DFT results

Formula & Space group & Case & Functional & Result & experiment \\
\hline
brookite TiO2 & Pbca & - & r²SCANh & ε$_s$ 58.4 & static permittivity 78 (brookite) \\
CaSiO$_3$-walstromite & - & - & DFT-HSE06 & theoretical lowest direct bandgap 6.59 eV & - \\
Co7Pt & Fm-3m & (110) surface & DFT-r2SCAN & γ$_{surf}$ 2.39 J m⁻² & - \\
Mg$_2$HgCdSe$_4$ & I$\bar{4}$2m & temperature: 300, mass of: Hg, mass: 63.5 & Boltzmann equation in r²SCAN+rVV10, with Hg's mass set to 63.5 & off-diagonal share of the phonon thermal conductivity at 300 K from r2SCAN Boltzmann transport with one atomic species assigned a different mass 4.03 %; r2SCAN BTE 4ph share of heat-carrying phonon scattering at T = 300 K with mass substitution on one element 32.4 %; phonon mean free path at 50% cumulative lattice thermal conductivity at 300 K (BTE, r2SCAN, one element's mass changed) 27.3 nm; κ$_{ph}$,a (300 K, r2SCAN BTE, modified mass for one atomic species) 3.51 W/mK; κ$_l$,b (300 K, BTE, r2SCAN, mass substitution on one element) 3.51 W/mK; phonon thermal conductivity in the c direction at 300 K from the BTE with r2SCAN force constants and one element assigned a different mass 2.53 W/mK & - \\
AgCuCdGeSe$_4$ & I$\bar{4}$ & - & DFT-r2SCAN & crystallographic density D$_x$ 5.66 g cm⁻³; decomposition energy (negative if stable) 7 meV atom⁻¹; cohesive energy 3.12 eV/atom & - \\
In$_2$TeS$_2$ & Cc & wavelength: 248 & DFT-HSE06 & HSE06 refractive index at 248 nm 2.82; HSE06 birefringence at 248 nm 0.398 & - \\
SrCa$_2$(PO$_4$)$_2$ & R$\bar{3}$ & - & DFT-HSE06 & theoretical lowest direct bandgap 7.78 eV; crystallographic density D$_x$ 3.82 g cm⁻³; decomposition energy (negative if stable) 28 meV atom⁻¹ & - \\
LaScGe$_2$O$_7$ & C2 & - & DFT-r2SCAN & crystallographic density D$_x$ 4.85 g cm⁻³; decomposition energy (negative if stable) 10 meV atom⁻¹; cohesive energy 6.02 eV/atom & - \\
Ga$_4$Se$_3$ & Pnnm & temperature: 300, bands: hse06, carriers: holes, doping: 19 & perturbation theory (r²SCAN) & ε$_∞$ (AMSET input) 11.8 & - \\
BaCd2O3 & Imm2 & carriers: electrons & HSE06 with spin-orbit coupling where it matters, at 300 K & m*$_{DOS}$,e (HSE06) 0.29 m0 & - \\
InTe3 & Cmcm & - & DFT-HSE06 & theoretical energy gap 0.00 eV & - \\
YNiAl$_4$ & Cmcm & - & DFT-r2SCAN & r2SCAN plasma frequency 4.40 eV; r2SCAN resistivity of a square wire of width 8 nm at 300 K 24.0 micro-ohm cm; electrical resistivity due to phonon scattering at 77 K, calculated with Ziman's formula and the r2SCAN functional 2.15 micro-ohm cm; Drude relaxation time at 300 K (r2SCAN) 14.1 fs; phonon-limited TCR at 300 K 0.384 % per K; resistivity ratio of the least conductive to the most conductive direction at the r2SCAN level 3.25 & - \\